Calculated properties

When a surface N atom (bonded to 3 Al, and to Al of the adsorbate; level with the adsorbate-free surface's top heavy atom) beside reacted AlMe2(OiPr) (split into C4H10AlO (on Al and N) and CH3 (on Al)) on bare AlN (10-10) substrate (surface coverage 0.59 nm⁻²) is calculated with r2SCAN on r2SCAN+rVV10 geometries (remark: other products may be lower), the N Bader charge (ground state) is -2.40 e and the q_Bader(N) with the core hole (hole charge included) is -1.77 e.

When interstitial H near the interface of amorphous Al2O3 on β-Ga2O3(-201) (0.2 Å into the β-Ga2O3 from interface 1, bonded to 1 O at charge +1, bonded to 3 Al at charge -1) is calculated with HISS (remark: one site in one model; includes a wider rearrangement of the stack; not converged with the cell's size; the same calculation in HSE06 missed its lab check), the (+1/-1) charge transition level above the VBM of β-Ga₂O₃ is 5.00 eV.

When the surface reaction CH₃CH₂I* → CH₂CH₂I* + H* on the (111) face of iridium at an initial methylcyclopentadienyl (MeCp) coverage of 1.9 nm⁻² (1.61 nm² of surface per periodic cell) is calculated with harmonic transition-state theory on r2SCAN+rVV10//rev-vdW-DF2 (remark: the same calculation in rev-vdW-DF2 missed its lab check on clean surfaces' barriers; further bonds break past the saddle), the log10 of the forward rate coefficient in s⁻¹ at 200 °C is 9.8, the log10 of the forward rate coefficient in s⁻¹ at 300 °C is 10.3, the log10 of the forward rate coefficient in s⁻¹ at 400 °C is 10.7 and the log10 k_b (s⁻¹ per site, unit coverages) at 300 °C is 9.0.

We ran LAK on r2SCAN geometries on an O atom (bonded to 3 In; 2.93 Å from the defect) at an O vacancy (charge 0; the missing O was bonded to 3 In; nearest metals In at 1.6 Å, In at 2.0 Å, In at 2.4 Å, Zn at 3.1 Å and In at 3.5 Å) in amorphous In-Zn oxide (In:Zn = 2:1) (remark: such values missed their lab check; a learned potential made the glass) and found that its oxygen-17 quadrupolar coupling C_Q is -2.66 MHz.

We ran DFT-PBEsol on Sc-doped tetragonal (P42/nmc) ZrO₂ with Sc on 12.5% of cation sites and compensating vacancies on 3.12% of O sites (on a (111) polar-phase template at +2% epitaxial strain, in its own energetically favored orientation, one Zr₂₈Sc₄O₆₂ quasirandom configuration) (remark: the same calculation in r2SCAN+rVV10 missed its lab check; the tetragonal cell is distorted, and is tetragonal only on average) and found that its E_rel (reference: monoclinic film) is -21.9 meV per formula unit.

When F on C's site in C (Fd-3m) (charge -2, C1 symmetry) is calculated with PBEsol at r2SCAN's lattice, the fluorine–carbon bond distance in the defect center is 1.319 angstrom.

When N on O's site near the interface of amorphous HfO2 on amorphous In3GaZn2O8 (6.4 Å into the amorphous In3GaZn2O8 from interface 1, at a site bonded to 1 Ga + 2 In + 1 Zn) is calculated with TASK (remark: one site in one model; the glass itself may hold the carrier; includes a wider rearrangement of the stack; the same calculation in HSE06 missed its lab check), the defect level (+2/-1) above E_V of a-In₃GaZn₂O₈ is 0.76 eV.

We ran a mean-field microkinetic model on r2SCAN+rVV10//rev-vdW-DF2 (worse than guessing on published processes) on thermal ALD of HfSi on Si-terminated HfSi(210) (axes b < c < a) from Hf(N(CH3)2)3Cp, then SiH4 (doses: 10 Pa for 2 s then 100 Pa for 10 s, with 5 s purges) (remark: this model missed its lab check; the model has no sink for the precursor's carbon, so any that stays limits growth; no growth of HfSi, with solid SiC favoured; that may be false, as this functional puts deposition too far uphill) and found that its net Hf growth per cycle at 100 °C is 0.00 atoms/nm², its net Si growth per cycle at 100 °C is 0.00 atoms/nm², its net Hf growth per cycle at 200 °C is 0.00 atoms/nm², its net Si growth per cycle at 200 °C is 0.00 atoms/nm², its net Hf growth per cycle at 300 °C is 0.00 atoms/nm² and its net Si growth per cycle at 300 °C is 0.00 atoms/nm².

We ran ωB97M-V/SMD//B3LYP-D4 on the wet-etch step in which HF in water breaks the Sc-O bond of the Sc₂O₃ cluster model ScF₂(H₂O)-OSc(OH)₂(H₂O) (3 additional explicit waters, etchant concentration 1 mol/L, via initial coordination of the entering group to the metal) (remark: this method missed its lab check; the change with temperature is unreliable; the metal has fewer neighbors than in many solids, so may react far more easily than its film; the metal may hold too few waters; ωB97M-V's barriers on metals are below measured ones; forms with a further bridge, which can be much lower, were left out) and found that its log₁₀(k_TST/s⁻¹) per bond (80 °C, [etchant] = 1 M) is 5.6.

We ran detailed balance with unit sticking on rev-vdW-DF2 on Cu(hfac)(cod) adsorbed on Al/Cu-terminated θ-CuAl2(101) (cod: 1,5-cyclooctadiene, hfac: hexafluoroacetylacetonate) (remark: this method missed its lab check on binding energies) and found that its log10 of the desorption rate constant in s⁻¹ at 200 °C is -6.4, its log10 of the desorption rate constant in s⁻¹ at 300 °C is -2.0 and its log10 of the desorption rate constant in s⁻¹ at 400 °C is 1.1.

We ran PBEsol on r2SCAN+rVV10 geometries on a parallel-plate capacitor of wurtzite-type AlN(0001) with both Al(111) plates grounded (thickness = 12 cation planes, misfit strain applied to the fcc Al electrodes, abrupt interfaces and a single domain assumed) (remark: not checked against measurements; an electrode reconstructed) and found that its out-of-plane electric field in the film (negative when opposite to the polarization) is 0.4 MV/cm.

We ran HSE06 (partly with r2SCAN force constants) + T-matrix and Boltzmann transport on interstitial As in zinc-blende GaP (F-43m) (charge -1, no free-carrier scattering, 1e20 defects/cm³) (remark: the same calculation in r2SCAN missed its lab check on dopants that give free carriers; the defect's scattering is probably a little low; from a small supercell, whose images affect the defect strongly) and found that its relative lowering of the 300 K lattice thermal conductivity is 78 % and its excess thermal resistivity at 300 K is 31 m K/kW.

When the O atom (of those within 4 Å) whose 1s level changes most at interstitial H (charge -1) in amorphous In-Zn oxide (In:Zn = 1:1) is calculated with DFT (r2SCAN) (remark: such values missed their lab check; a learned potential made the glass; some sites may ionize in a larger cell; some sites aren't minima in HSE06; some sites include a lasting rearrangement of the glass; most sites probably have a lower form), the mean magnitude of the ¹⁷O quadrupolar coupling constant C_Q over 29 sites is 3.57 MHz, the smallest magnitude of C_Q = e²qQ/h for ¹⁷O among 29 sites is 1.40 MHz, the maximum absolute nuclear quadrupole coupling constant C_Q of oxygen-17 among 29 sites is 5.97 MHz, the standard deviation (1σ) of the magnitude of the ¹⁷O quadrupolar coupling constant C_Q over 29 sites is 1.25 MHz, the mean magnitude of the ¹⁷O quadrupolar coupling constant C_Q over the 4 sites coordinated by 2 In and 1 Zn is 4.95 MHz and the mean magnitude of the ¹⁷O quadrupolar coupling constant C_Q over the 5 sites coordinated by 2 In and 2 Zn is 2.82 MHz.

We ran rev-vdW-DF2 with HSE06 band edges on a substitutional Li impurity at the Al site in ordered AlSb₀.₇₅As₀.₂₅ (No. 215) (ordered alloy, elemental reference states for all atomic chemical potentials) (remark: not checked against measurements) and found that its formation energy with the Fermi level at midgap is 0.79 eV and its most stable charge state with the Fermi level at midgap is -2 e.

We ran DFT-PBEsol on gallium at the Σ3 (112)[1-10] symmetric tilt grain boundary in fcc copper (one solute per 0.63 nm² of boundary area) (remark: only its sign in r2SCAN was checked against measurements) and found that its solute-induced change in the work of separation per solute atom in the Rice-Wang model, solute staying where cleavage leaves it (negative = embrittling) is -0.38 eV.

When the splitting of Si(CH₃)(NH₂)₂-NHSiH₃ (model cluster for SiCN) at its Si–N bond by the OH⁻ anion together with the N(CH₃)₄⁺ cation in aqueous medium (microsolvated by 3 additional H2O, c(preassociated etchant) = 1 mol/L, associative path) is calculated with PBE0-D3(BJ)/SMD//B3LYP-D4 (remark: this method missed its lab check; ωB97M-V's Si-N barriers are far below those from measured etch rates), the Gibbs free energy of activation ΔG‡ at 25 °C for the greatest climb from the reactants or any previously reached minimum is 71.5 kJ mol⁻¹ and the log10(k_Eyring/s⁻¹) per bond at 25 °C with 1 mol/L pre-associated etchant is 0.3.

When Mg-doped layered hexagonal ZnS (4.17% of cation sites, layers held flat) (0 GPa, Zn₄₆Mg₂S₄₈ quasirandom supercell, single configuration) is calculated with DFT (r2SCAN) (remark: not checked against measurements), the energy relative to the wurtzite phase is 335.1 meV per formula unit.

We ran ωB97M-V//ωB97X-D3(BJ) on gas-phase MoOF₄ + (CH₃)₃CNH₂ ⟶ MoO((CH₃)₃CNH)F₃ + HF (remark: this method missed its lab check on activation energies) and found that its ΔH‡(298 K) relative to separated reactants on the singlet surface is 20.3 kJ mol⁻¹.

We ran DFT (r2SCAN) on an O atom (bonded to 2 In and 1 Ga at 1.86 to 2.20 Å) in amorphous oxide of In and Ga in the atomic ratio 1:1 (sample 7, generated by quenching, no defect introduced) (remark: such values missed their lab check; a learned potential made the glass) and found that its oxygen-17 quadrupolar coupling C_Q is 5.39 MHz and its EFG asymmetry parameter η is 0.79.

When the bond-breaking step MoOCl₄* → MoOCl₃* + Cl* on chlorine-precovered molybdenum (110), 8.0 Cl nm⁻² (1.12 nm² of surface per periodic cell) is calculated with harmonic transition-state theory on RPBE//rev-vdW-DF2 (remark: the layer rearranges into a higher form than its reference, and a lower one may exist; an adsorbed state may be short-lived; only an estimate, as no saddle converged; the reactant is unbound in this method, so this means little), the log10 of the forward rate coefficient in s⁻¹ at 200 °C is 3.9, the log10 of the forward rate coefficient in s⁻¹ at 300 °C is 5.4 and the log10 of the forward rate coefficient in s⁻¹ at 400 °C is 6.4.

We ran DFT (r2SCAN) on a Zn atom (bonded to 4 O; 3.28 Å from the defect) at an O vacancy holding two H (charge +2; as one H on metal and a hydroxyl; the missing O was bonded to 2 Ga and 2 Zn; nearest metals Ga at 1.9 Å, Zn at 1.9 Å, Ga at 2.4 Å, Zn at 2.5 Å and Zn at 3.3 Å) in amorphous oxide of Ga and Zn in the atomic ratio 2:1 (remark: not checked against measurements; a learned potential made the glass; without the cell's charged background, about 0.2 eV higher per unit of positive charge; with the core hole its sign may differ) and found that its initial-state Zn 1s binding energy relative to the average for zinc in the defect-free film is 0.05 eV and its initial-state ΔBE(Zn 1s) vs. the same atom without the defect is 0.02 eV.

When vacancy-mediated migration of Sb in W₂C (No. 162) (substitutional on the W site, paired with V_W) is calculated with DFT (r2SCAN), the net Bader charge of the Sb atom in the transition state is 0.56 e, the local magnetic moment on Sb in the transition state is 0 μ_B, the saddle-point relaxation volume is 3.1 Å³, the shortest Sb–C separation in the transition-state geometry is 2.22 angstrom and the shortest Sb–W separation in the transition-state geometry is 2.62 angstrom.

When Mn on Sn's site in rutile SnO2 (P42/mnm) (charge +1, spin 2, about C2v symmetry, nucleus: O with 1 Mn at 1.92 Å and 2 Sn at 2.09 to 2.11 Å, 1.92 Å from the atom with the most spin, mean of 4 alike) is calculated with hybrid DFT (HSE06), the smallest-magnitude principal value of the ¹⁷O hyperfine tensor is -0.26 MHz, the ¹⁷O HFC principal value A_ii (second largest in magnitude) is 5.51 MHz, the ¹⁷O A-tensor eigenvalue of largest magnitude is -8.75 MHz and the core correction A_1c to the ¹⁷O Fermi-contact hyperfine coupling is 0.81 MHz.

When an O atom (of a hydroxyl; neighbours Zn at 2.07 Å (which has 4 O), In at 2.14 Å (5 O); H at 0.994 Å; 0.99 Å from the defect) at interstitial H (charge -1; as a hydroxyl; nearest metals Zn at 2.5 Å, In at 2.6 Å, In at 2.9 Å, In at 2.9 Å and In at 3.0 Å) in amorphous oxide of In and Zn in the atomic ratio 5:1 is calculated with LAK ΔSCF on r2SCAN geometries (remark: a learned potential made the glass; it may ionize in a larger cell; metals trap two of the electrons, and in HSE06 such forms are almost never as stable as charge +1; without the cell's charged background, about 0.2 eV higher per unit of positive charge), the O 1s binding energy relative to the average for oxygen in the defect-free film is 0.97 eV.

We ran HSE06 on r2SCAN+rVV10 geometries on AlN (wurtzite), Zn content 16.7% and Si content 16.7% of cation sites ((0001) thin film, -3% epitaxial strain, one Al₃₂Zn₈Si₈N₄₈ SQS supercell, lowest unconstrained path found for ferroelectric switching of 48 f.u.) and found that its calculated band gap (at the transition state) is 3.80 eV.

When a free-standing (0001) slab, 1.28 nm thick, of WC (No. 187) (thickness 9 atomic layers, two W-terminated surfaces, plus an ordered top-side H adlayer, areal density 6.8 at./nm²) is calculated with PBEsol + non-self-consistent spin-orbit coupling on rescaled r2SCAN geometries, the Fermi-level DOS normalized per conductor atom is 0.304 states/(eV atom).

We ran harmonic transition-state theory on RPBE//rev-vdW-DF2 on the reaction Ru(EtCp)(dmpd)* → Ru(cyclo[C(CH2CH3)CCHCHCH])(dmpd)* + H* on Ru(10-15) (dmpd: 2,4-dimethylpentadienyl) (remark: an adsorbate's ring lies on the surface, and has nearly left its metal; the barrier may be far too high, as the path may not begin at the reactant's lowest pose; no saddle, as the path falls straight to the products) and found that its log10 k_b (s⁻¹ per site, unit coverages) at 300 °C is -0.2.

We ran DFT-PBEsol on the band of the O-H stretch of weakly hydrogen-bonded OH bonded to Si (the higher in wavenumber of 2 such; 3 modes per cell) at the reacting site after the step O-SiMe3* + [AlMe2(OiPr)]2 → O-Al2Me3(OiPr)2* + SiMe4 (earlier: SiMe3(NMe2) binds at O-H and loses NMe2 as HNMe2) on α-cristobalite SiO2(101) with 4.9 single silanols per nm² (1.6 nm² cell) (remark: such values missed their lab check in r2SCAN+rVV10; the product may have lower forms) and found that its intensity-weighted mean harmonic frequency is 3607 cm-1.

When a shorted metal-ferroelectric-metal structure of Pca2_1 HfO₂(001) with W(110) as top and bottom electrodes (8 cation planes thick, bcc W strained to fit the film, abrupt single-domain model, polarization counted from cubic fluorite, with 1/2 O added for each outermost cation at its top interface, polarized toward the top interface) is calculated with RPBE on r2SCAN+rVV10 geometries (remark: not checked against measurements), the out-of-plane electric field in the film (negative when opposite to the polarization) is 1.7 MV/cm.

When a Ga atom (bonded to 5 O; 2.58 Å from the defect) at interstitial H (charge -1; as a hydroxyl; nearest metals Ga at 2.4 Å, Ga at 2.6 Å, In at 2.6 Å, Ga at 2.7 Å and In at 3.0 Å) in amorphous oxide of In and Ga in the atomic ratio 1:2 is calculated with DFT (r2SCAN) (remark: such values missed their lab check; a learned potential made the glass; metals trap two of the electrons, and in HSE06 such forms are almost never as stable as charge +1), the ⁷¹Ga quadrupolar coupling constant C_Q is 24.2 MHz and the EFG asymmetry parameter η is 0.53.

When Rh on Si's site in TiSi2 (Cmcm) (the lowest of the inequivalent sites) is calculated with DFT (r2SCAN), the Rh Bader charge is -1.09 e, the atomic magnetic moment of rhodium is 0 μ_B, the relaxation volume ΔV_rel is 1.4 Å³, the shortest rhodium-silicon distance is 2.45 angstrom and the shortest rhodium-titanium distance is 2.66 angstrom.

We ran HSE06-D3(BJ)//r2SCAN+rVV10 on the reaction C2H5* + H* → C2H6(g) (recombinative desorption) at two top atoms that face each other across a trough (Ga-C2H5 and As-H) on otherwise clean GaAs(110) (1.35 nm² cell) (remark: not checked against measurements) and found that its reaction energy with products at infinite separation is -0.51 eV, its E_rxn, adsorbed final state, no desorption is -0.83 eV and its desorption energy of the gaseous product is 0.32 eV.